First-principles data

r²SCAN gives orthorhombic intermetallic LuCu₆In₆ (space group Immm, orthorhombic) a rigidity modulus of 51 GPa and a modulus of elasticity in tension of 131 GPa.